DFT results

According to DFT (r2SCAN), Mn substituting for Re in a sheet of ReOF2 (1 in 8) (remark: doubtful) has an ionization potential of 7.2 eV.